DFT results

Calculations on Sr2PdIn2Sn4 (space group I4/mmm) with DFT-r2SCAN yield an unscreened free-carrier plasma energy ħω_p of 4.64 eV, a lowest unscreened intraband plasma energy over electric-field directions of 3.92 eV, an energy of the lowest-lying plasmon of 11.86 eV, a Q_LSP (−ε′/ε″) at 633 nm of 0.34, an αs (opaque sample) of 32 % and a light transmittance τv of a 10 nm layer of 20 %.
With r2SCAN+rVV10, we obtain for Cs8In2O7 (space group No. 14) a hole band mass in a direction inclined at 2° to [100] of 7.4 m0 and an effective hole mass at right angles to that direction of 11 m0.
Calculations on TiRh3Ga2 (space group Cmmm) with DFT-r2SCAN yield a reflectance at a wavelength of 450 nm of 53 %, a reflectance at a wavelength of 550 nm of 50 %, a reflectance at a wavelength of 633 nm of 48 % and a reflectance at a wavelength of 650 nm of 48 %.
With DFT-r2SCAN, we obtain for F8IrNa2Tl (space group No. 65) an electron effective mass along the a axis of 0.88 m0, a b-axis electron effective mass of 2.2 m0 and an effective mass of electrons along the crystallographic c axis of 13 m0.
With r2SCAN+rVV10, we obtain for C28H20Cl6N4 (space group No. 2) an a-axis hole effective mass of 0.44 m0.
With DFT-r2SCAN, we obtain for B7Mg2Rh12 (space group No. 174) an atomic volume of 11.8 Å^3/atom.
With DFT-r2SCAN, we obtain for AuNi2Y2 (space group No. 65) a formation energy per atom of -0.59 eV atom⁻¹.
With r2SCAN + spin-orbit coupling, we obtain for AuF6Rb (space group No. 166) a SOC-induced valence-band spin splitting of 0.00 meV, a k-linear spin-splitting coefficient of the valence band of 0.00 eV Å, a spin-orbit-induced spin splitting in the conduction band of 0.00 meV and a SOC-induced spin-splitting parameter α (conduction band) of 0.00 eV Å.